PBEsol+D3(BJ) run on BaCa2GaO4F in I4/mcm, on the lattice of BaSr2GaO4F finished: calculated smallest direct gap = 3.597 eV
DFT-PBEsol run on PbSnSeTe in #99, -3% [001] uniaxial strain finished: volume per atom = 29.2 A^3/atom
DFT (r2SCAN) run on ordered InAs0.5P0.5 in #123 finished: lattice parameter a = 3.949 Å, cell length c = 5.622 Å, crystal density = 6.356 g/cc, average nearest-neighbor distance ⟨d_NN⟩ = 2.792 Å, shortest center-to-vertex distance in the P coordination polyhedron = 2.792 Å, d_max from P to its first coordination shell = 2.811 Å
DFT (r2SCAN) run on Y2Co5As2 in #123, constrained to the Y2Co5P2 lattice finished: electronic DOS in a window of about ±0.2 eV centered on the Fermi energy = 0.621 states/eV per atom, electron spin polarization in an energy window around E_F = -34.32 %, largest single-site spin moment (m_max) = 1.600 Bohr magnetons
hybrid DFT (HSE06) run on VTi3S4Te4 in P3m1 (remark: doubtful: it includes the strain energy of another functional's geometry) finished: enthalpy of formation = -1.07 eV per atom
rSCAN run on Pd2CuSn in #225, 4 GPa finished: electronic DOS in a window of about ±0.2 eV centered on the Fermi energy = 0.356 states/eV per atom, mean Fermi velocity ⟨v_F⟩ = 9.848 10⁵ m/s
DFT-PBEsol run on LiIn2S3I in #8 finished: electron band mass = 0.24 m0
DFT (r2SCAN) run on Y6ScBN8 in #10 finished: volume per atom = 13.4 A^3/atom
rev-vdW-DF2 run on SnReSe4 in #10 finished: volume per atom = 23.2 A^3/atom
hybrid DFT (HSE06) run on BiVO4 in #63 finished: calculated VBM–CBM gap = 3.19 eV
DFT-PBEsol run on ordered Mg0.4Cd0.2Zn0.4S in #119 finished: C13 = 57.17 GPa, C33 = 86.58 GPa, C44 = 28.75 GPa, polycrystalline Poisson's ratio ν (Hill average) = 0.350, speed of sound (longitudinal, polycrystalline) = 5.250 km/s, transverse acoustic velocity v_T in polycrystalline form = 2.525 km/s
BEEF-vdW run on Ni3PtPd3Al in #15 finished: electronic DOS in a window of about ±0.4 eV centered on the Fermi energy = 1.083 states/eV per atom, electron spin polarization in an energy window around E_F = -33.64 %, largest single-site spin moment (m_max) = 0.491 Bohr magnetons
DFT-PBEsol run on Zn2Pd6B in #225, constrained to the Mg2Pd6B lattice finished: polycrystalline Poisson's ratio ν (Hill average) = 0.361, speed of sound (longitudinal, polycrystalline) = 4.563 km/s, transverse acoustic velocity v_T in polycrystalline form = 2.127 km/s, Debye characteristic temperature from elastic data = 294.0 K
PET-MAD-S 1.6 (machine-learned potential) run on Ti6MnCo in Cmmm finished: energy difference ΔE with respect to the I4/mmm ordered configuration = -1.809 meV per atom
r2SCAN0 run on BaHfSb2O8 in #12, constrained to the BaHfAs2O8 lattice finished: calculated VBM–CBM gap = 5.37 eV
DFT-PBEsol run on Ti4NbCN4 in #160 finished: enthalpy of formation = -1.62 eV per atom
LAK run on TaNb2VN4 in #25 finished: volume per atom = 10.6 A^3/atom
DFT (r2SCAN) run on Sc6NiZn5 in #71 finished: calculated VBM–CBM gap = 0.00 eV
DFT (LDA) run on Pt3CoGe4 in #6 (remark: doubtful: it includes the strain energy of another functional's geometry) finished: enthalpy of formation = -0.48 eV per atom
OFR2 run on HfVSnS6 in #8 finished: net magnetization = 0.11 Bohr magnetons per atom
PBEsol+SOC run on Fe6CoNi in #187 finished: net magnetization = 2.15 Bohr magnetons per atom
hybrid DFT (HSE06) run on Mn7Ru in #229 (remark: doubtful) finished: arithmetic mean of the Voigt and Reuss shear moduli = 32.89 GPa, Young's modulus E in the Hill approximation = 84.12 GPa, C11 = 75.91 GPa, C12 = 57.02 GPa, C44 = 70.57 GPa, polycrystalline Poisson's ratio ν (Hill average) = 0.279
MACE-MPA-0 (machine-learned potential) run on Zr2FeRh in #123 finished: enthalpy of formation = -0.50 eV per atom
MACE-MPA-0+D3(BJ) (machine-learned potential) run on Sr2CdPBi in #36 finished: enthalpy of formation = -0.80 eV per atom